Computed values

Task: estimate the DFT-PBEsol result for intermetallic Ir2PtNi in I-4m2.
Answer: electronic DOS in a window of about ±0.4 eV centered on the Fermi energy 1.143 states/eV per atom, GH 155.4 GPa, Hill-averaged Young's modulus 402.2 GPa, C11 472.3 GPa, C12 264.1 GPa and C13 239.7 GPa

Task: estimate the DFT (LDA) result for AsGa4PSb2 in C2/m (periodic 1/1 multilayer).
Answer: electronic DOS in a window of about ±0.4 eV centered on the Fermi energy 0.437 states/eV per atom